Simulation summary

Crystal & System & Functional & ΔrS(298 K, 1 bar) [J/(mol K)] & Change in zero-point energy on reaction [kJ mol⁻¹] \\
\hline
gas-phase abstraction Si(CH3)3(N(CH3)2) + Cl → Si(CH2)(CH3)2(N(CH3)2) + HCl & - & ωB97X-D3(BJ) & 29.2 & -17.8 \\
ligand redistribution SiCl3CH2CH3(g) + Zn(C2H5)2(g) → SiCl2(CH2CH3)2(g) + Zn(C2H5)Cl(g) & - & ωB97X-D3(BJ) & -17.4 & 3.6 \\
abstraction Al(CH3CH(CH3)O)(CH3)2 + Br → Al(CH3C(CH3)O)(CH3)2 + HBr in the gas phase & - & ωB97X-D3(BJ) & 29.6 & -20.6 \\
gas-phase protolysis Sb(N(CH3)2)3 + HI → Sb(N(CH3)2)2I + HN(CH3)2 & - & ωB97X-D3(BJ) & 31.3 & 16.5 \\
ligand redistribution WOF4(g) + SiCl4(g) → WOClF3(g) + SiCl3F(g) & - & ωB97X-D3(BJ) & 22.6 & 0.7 \\
vapor-phase protonolysis Rh(C5H4Et)(CO)2 + CH3CH2OH → Rh(CH3CH2O)(CO)2 + C5H5Et & EtCpH: 1-ethylcyclopentadiene & ωB97X-D3(BJ) & 12.5 & -6.7 \\
the gas-phase ligand exchange Mo(CH2CHCH2)Cp(CO)2 + SiH2Cl2 → MoHCp(CO)2 + SiHCl2CH2CHCH2 & - & ωB97X-D3(BJ) & 42.1 & -6.7 \\
gas-phase protolytic ligand exchange between VCl4 and CH3CH(CH3)OH forming V(CH3CH(CH3)O)Cl3 and HCl & - & ωB97X-D3(BJ) & -17.2 & -10.7 \\